TaPd2 in Immm
functional: rev-vdW-DF2
density of states within about 0.2 eV of the Fermi level: 0.589 states/eV per atom
mean Fermi velocity: 5.126 10⁵ m/s

PtSr$_2$Ba$_3$(010) slab in #71, 12.3 Å film
functional: PBEsol
density of states within about 0.2 eV of the Fermi level: 1.015 states/eV per atom

Cu$_2$AgCa$_2$(010) slab in #15, 11.1 Å film
functional: PBEsol
density of states within about 0.2 eV of the Fermi level: 0.519 states/eV per atom

PdZrSc$_2$ in #123
functional: WC
density of states within about 0.2 eV of the Fermi level: 1.141 states/eV per atom
mean Fermi velocity: 2.945 10⁵ m/s

Pd2PtGe2 in Cmc21, (010) surface, 20.4 Å film
functional: HSE06
density of states within about 0.2 eV of the Fermi level: 0.215 states/eV per atom

Al$_3$ZnLa$_3$Si$_2$(10$\bar{1}$0) slab in #189, 6.2 Å film
functional: r²SCAN
density of states within about 0.2 eV of the Fermi level: 0.386 states/eV per atom

SnSi3C in R3m
functional: optPBE-vdW
density of states within about 0.2 eV of the Fermi level: 0.137 states/eV per atom

La$_4$Sr(101) slab in #139, 11.0 Å film
functional: HSE06
remark: doubtful
density of states within about 0.2 eV of the Fermi level: 1.456 states/eV per atom

NiTiSi(10$\bar{1}$0) slab in #189, 5.2 Å film
functional: r²SCAN
density of states within about 0.2 eV of the Fermi level: 1.091 states/eV per atom

In$_3$Cu$_2$Au$_3$Pd in #189
functional: PBEsol
density of states within about 0.2 eV of the Fermi level: 0.357 states/eV per atom

AlZn$_2$Ba$_2$ in #12
functional: r2SCAN+SOC
density of states within about 0.2 eV of the Fermi level: 0.763 states/eV per atom

VO2 in Cmcm, (110) surface, 4.7 Å film
functional: PBEsol
density of states within about 0.2 eV of the Fermi level: 0.497 states/eV per atom
spin polarisation near the Fermi level: 96.72 %
largest spin moment on one atom: 1.293 μB

Cu$_3$FeZr$_4$ in #123
functional: HSE06
density of states within about 0.2 eV of the Fermi level: 0.514 states/eV per atom
spin polarisation near the Fermi level: -15.86 %
largest spin moment on one atom: 2.134 μB

SnIrSc(10$\bar{1}$0) slab in #189, 13.0 Å film
functional: PBEsol
density of states within about 0.2 eV of the Fermi level: 0.586 states/eV per atom

RuW$_2$Ta$_3$ in #123
functional: optB88-vdW
density of states within about 0.2 eV of the Fermi level: 0.562 states/eV per atom

CoTa$_5$(010) slab in #65, 19.9 Å film
functional: r2SCAN+rVV10
density of states within about 0.2 eV of the Fermi level: 0.919 states/eV per atom

RhLaMgSi$_2$ in #119
functional: PBEsol
density of states within about 0.2 eV of the Fermi level: 0.420 states/eV per atom
shear modulus (Hill average): 63.82 GPa
Young's modulus (Hill average): 160.9 GPa
elastic constant C11: 167.4 GPa
elastic constant C12: 86.05 GPa
elastic constant C13: 76.88 GPa

InCu$_2$Ba(10$\bar{1}$0) slab in #194, 7.8 Å film
functional: r²SCAN
remark: doubtful
density of states within about 0.2 eV of the Fermi level: 0.464 states/eV per atom

NiTa$_2$S$_4$ in #164
functional: HSE06+D3(BJ)
density of states within about 0.2 eV of the Fermi level: 0.186 states/eV per atom
spin polarisation near the Fermi level: -30.83 %
largest spin moment on one atom: 1.258 μB

NiInSb(110) slab in #216, 6.6 Å film
functional: LDA
density of states within about 0.2 eV of the Fermi level: 0.653 states/eV per atom

CuAuYSi$_2$ in #119
functional: r²SCAN
density of states within about 0.2 eV of the Fermi level: 0.200 states/eV per atom

CdSnSe$_2$(110) slab in #123, 11.6 Å film
functional: WC
density of states within about 0.2 eV of the Fermi level: 0.191 states/eV per atom

Ru2CuO6 in P42/mnm, (100) surface, 9.0 Å film
functional: r²SCAN
density of states within about 0.2 eV of the Fermi level: 0.538 states/eV per atom

Mg2FeGa3 in P63/mmc, (10-10) surface, 4.5 Å film
functional: PBEsol+SOC
density of states within about 0.2 eV of the Fermi level: 0.661 states/eV per atom
largest spin moment on one atom: 1.924 μB
largest orbital moment on one atom, in size: 0.081 μB